DFT results

the study of a defect in DD-RSH-CAM (with r²SCAN's lattice and size correction) predicts that a tellurium interstitial in chalcopyrite silver aluminum selenide has a donor ionisation energy E_C − E_D calculated with DD-RSH-CAM of 1.88 eV, a defect acceptor level above the VBM (DD-RSH-CAM) of 2.84 eV and a distance of the deepest charge transition level from the closer band edge, calculated with DD-RSH-CAM of 1.09 eV.